According to HSE, Na2NpSbSe4 in P2/m has a calculated least direct gap of 1.51 eV.

According to HSE, Ba4PNI2 in P2/m has a calculated least direct gap of 1.77 eV, a calculated band gap with spin-orbit coupling of 1.74 eV and a calculated least direct gap with spin-orbit coupling of 1.74 eV.